Calculated properties

amorphous ZrB2, non-spin-polarized, neighbour cutoff = sum of covalent radii + 0.45 Å by r²SCAN (remark: a learned potential made the glass) → mean number of B neighbours of B 3.02, mean number of Zr neighbours of B 5.28, mean number of B neighbours of Zr 10.57, mean number of Zr neighbours of Zr 7.68